Calculated properties

compound  symmetry  system  functional  remark  result
Mn impurity at the bcc Mo Σ9 (114)[1-10] symmetric tilt GB  -  substituting for Mo, 4.75 solute atoms per nm²  PBEsol + Landauer transport  the same calculation in r2SCAN missed its lab check on pure metals' clean boundaries; what a magnetic solute adds depends strongly on the functional; the functionals differ on the solute's moment; may not be converged; its magnetic state is unsure  spin-up RA product 1.70 fΩ m²; spin-down resistance-area product 1.70 fΩ m²
amorphous In-Ga oxide (In:Ga = 2:1)  -  O atom (bonded to 1 In and 2 Ga; 2.91 Å from the defect) at interstitial H (charge -1; as a hydroxyl; nearest metals Ga at 2.4 Å, In at 2.7 Å, In at 2.8 Å, In at 2.8 Å and In at 3.2 Å)  r²SCAN  not checked against measurements; a learned potential made the glass; it may ionize in a larger cell; metals trap two of the electrons, and in HSE06 such forms are almost never as stable as charge +1; without the cell's charged background, about 0.2 eV higher per unit of positive charge; with the core hole its sign may differ  initial-state ΔBE(O 1s) vs. the O mean in the defect-free film 0.46 eV; ΔEB(O 1s, initial state) with respect to the same site in the defect-free cell 0.16 eV
tetragonal SrRu2As2  No. 139  r2SCAN structure  LAK + Boltzmann transport with a constant mean free path  not checked against measurements  orbital magnetoresistance with the field perpendicular to the current (three-axis average, field × mean free path = 100 T nm) 0.45 %; orbital magnetoresistance with the field perpendicular to the current (three-axis average, field × mean free path = 1000 T nm) 18 %; longitudinal orbital MR (three-axis average, field × mean free path = 100 T nm) 0.077 %; longitudinal orbital MR (three-axis average, field × mean free path = 1000 T nm) 2.0 %
Al(CH3)3Br on Al-terminated Al3Ta(110)  -  -  rev-vdW-DF2  -  d_min(Br–Al), adsorbate Br to surface Al 2.50 Å; intramolecular Al–Br bond length of the adsorbed species 2.64 Å; maximum Al–C bond distance in the adsorbate 2.03 Å